* Sc3Si5 contact on InGaP2(001): r2SCAN with HSE06 band edges (remark: this method failed a lab check: a barrier's change between two contacts on one III–V crystal; this method failed a lab check: a barrier's change between two nitrides or other such compounds on Si or Ge) electron injection barrier 0.610 eV, hole injection barrier 1.12 eV
* P63/mmc Mg(10-10) on Pnma SrCaSn(101), fit 2: r2SCAN+rVV10 with HSE06 band edges (remark: this method failed a lab check: a barrier's change between two metals on one substrate) electron injection barrier 0.0912 eV, hole injection barrier 0.528 eV